| compound | space group | case | functional | remark | result |
|---|---|---|---|---|---|
| tungsten (W) | Im$\bar{3}$m, #229 | vacancy-mediated calcium diffusion, on the W sublattice, in a pair with one W vacancy | PBEsol on r2SCAN geometries | the same calculation in r2SCAN missed its lab check on differences between solutes | intrinsic diffusion activation energy (equilibrium vacancies) 4.85 eV; activation energy for diffusion with a frozen-in vacancy concentration 1.44 eV |
| theta-Al2O3 | C2/m | interstitial Sn, in the lowest form on its migration path | GGA-PBEsol | a rival form or path lies close; not checked against measurements | relaxation volume of the defect with charge 0 26.9 Å^3 |
| indium gallium zinc oxide (ZnInGaO$_{4}$) | R3m, #160 | silver atom occupying a gallium lattice site, ordered structure, neutral charge state | HSE06 | its small supercell probably lowers the symmetry | minimum principal value of the onsite force-constant tensor Φ$_{ii}$ of the silver atom 13.8 eV/Å²; intermediate principal value of the onsite force-constant tensor Φ$_{ii}$ of the silver atom 13.8 eV/Å²; largest eigenvalue of the on-site force-constant matrix of Ag 33.3 eV/Å² |
| bare rutile TiO2(110) | - | surface Ti atom (bonded to 4 O, and to 2 F of the adsorbate; 1.2 Å below the adsorbate-free surface's top heavy atom; Ti-O 1.78 to 2.08 Å, Ti-adsorbate F 1.98 to 2.06 Å) beside reacted MoF6 (split into F4MoO (with O from the slab, on O and Ti) and 2 × F (on Ti)), coverage 0.87 per nm² | r2SCAN on r2SCAN+rVV10 geometries | other products may be lower | Ti Bader charge (ground state) 2.32 e; Ti Bader charge (core-hole state, incl. hole charge) 2.13 e |
| beta-gallium oxide | - | germanium atom occupying a gallium lattice site complexed with a zinc atom occupying a gallium lattice site, charge +1, spin 1/2, on the Ga site with 4 O at a mean 1.84 Å and the Ga site with 4 O at a mean 1.84 Å, about C1 symmetry, nucleus: Ga with 6 O at 1.93 to 2.07 Å, 2.03 Å from the atom with the most spin | HSE06 | the isotropic part lacks core polarization | gallium-69 contact hyperfine constant -48.6 MHz; b(⁶⁹Ga) (axial hf term, A∥ = a + 2b) -0.15 MHz |
| wurtzite AlN | P63mc | Ge on Al's site next to S on N's site, charge +1, spin 1/2, about Cs symmetry, nucleus: Al with 4 N at 1.88 to 1.92 Å, 2.67 Å from the atom with the most spin, mean of 2 alike | DD-PBE0 on HSE06 geometries | this charge is never the stable one | ²⁷Al C$_{Q}$ -2.74 MHz; integrated spin magnetization in the atom's Voronoi volume 0.046 electrons |
| amorphous In-Ga-Zn oxide (In:Ga:Zn = 2:1:3) | - | O atom (bonded to 2 In and 2 Zn; 3.88 Å from the defect) at interstitial H (charge +1; as a hydroxyl; nearest metals In at 2.6 Å, Ga at 2.6 Å, In at 2.7 Å, In at 3.1 Å and In at 3.2 Å) | r²SCAN | such values missed their lab check; a learned potential made the glass; includes a lasting rearrangement of the glass | C_Q(¹⁷O) -3.11 MHz; η$_{Q}$ 0.24 |
| the gas-phase protolysis SiBr3F + HF → SiBr2F2 + HBr | - | - | r2SCAN-D4//ωB97X-D3(BJ) | the same calculation in ωB97M-V missed its lab check on activation energies | Δ‡H at 298 K (singlet PES, referenced to separated reactants) 93.3 kJ mol⁻¹ |
| gallium nitride (GaN) | - | lithium atom occupying a gallium lattice site complexed with a zinc atom occupying a gallium lattice site, charge -1, spin 1, about Cs symmetry, nucleus: Zn with 4 N at 2.00 to 2.03 Å, part of the defect, 3.29 Å from the atom with the most spin | DD-PBE0 on HSE06 geometries | - | ⁶⁷Zn quadrupolar coupling constant C$_{Q}$ 12.7 MHz; integrated spin magnetization in the atom's Voronoi volume 0.022 electrons |
| dissociative ionization of gas-phase CrOF$_{4}$ by electron impact to give CrOF$_{3}$⁺ + F + 2e⁻ | - | - | CCSD(T)//ωB97X-D3(BJ) | not checked against measurements; some of this molecule's thresholds have a large triples correction | thermochemical threshold at 0 K 12.87 eV |
| an O vacancy holding one H in amorphous In-W oxide (In:W = 14:1) | - | - | r²SCAN | a learned potential made the glass; not checked against measurements; only 4 of 12 sites gave a value; in r2SCAN it would probably ionise first at some sites | standard deviation over sites of the lowest single-hop barrier (charge +1, the O about the H rearrange) 0.15 eV |
| zinc-blende GaAs | F-43m | Se on As's site next to a vacancy of As, net spin 1 μB at charge +1 and 0 μB at charge 0 | HISS | one charge is never the lowest (negative U); other motions may carry the capture; one vibration describes it poorly; from an extrapolated curve; such barriers missed their lab check, and real ones can be far lower | Marcus barrier for electron capture in charge state +1 0.13 eV |
| CdS | F-43m | in tension along [111], other stresses relaxed | r²SCAN | - | true stress at 1% tensile strain 0.70 GPa; true stress at 2.5% tensile strain 1.77 GPa; true stress at 5% tensile strain 3.63 GPa; true stress at 7.5% tensile strain 5.55 GPa; true stress at 10% tensile strain 7.43 GPa; true stress at 12.5% tensile strain 9.14 GPa |
| amorphous In-Ga-Zn-O (In:Ga:Zn = 1:4:1) | - | O atom (bonded to 3 Ga; 3.59 Å from the defect) at interstitial H (charge +1; as a hydroxyl; nearest metals Ga at 2.4 Å, Zn at 2.5 Å, Ga at 3.1 Å, Ga at 3.2 Å and Ga at 3.3 Å) | LAK on r2SCAN geometries | such values missed their lab check; a learned potential made the glass; includes a lasting rearrangement of the glass | C_Q(¹⁷O) 4.75 MHz |
| Ni replacing Si at the (131) twin boundary in C54-phase TiSi$_{2}$ | - | substituting on the most compressed Si site, one solute atom per 0.73 nm², with a the shortest axis and c the longest | r²SCAN | not checked against measurements | solute segregation energy, referenced to a substitutional site in bulk TiSi$_{2}$ (negative values favour segregation) -0.79 eV |
| P-doped silica glass (PSG, atomic P/Si = 1/8, Si$_{32}$P$_{4}$O$_{74}$ supercell) | - | reaction Si-O + H2S → Si-SH + H-O of one molecule with one Si-O bond, attack on the Si of an SiO4 unit at one 1.63 Å bond chosen for a low saddle point, leaving O shared by 2 Si with a bridging angle of 127° | r2SCAN+rVV10 | this method missed its lab check on reaction energies; the glass is a bond-switching model | net reaction energy E$_{rxn}$ (reference: molecule in vacuum and empty glass matrix, negative values favorable) 0.49 eV |